Calculated properties

Zn3Ga (P63/mmc) / r2SCAN / volume 15.6 Å³/atom
orthorhombic CuGe₂N₃ (Cmc2₁) / r2SCAN / volume 12.2 Å³/atom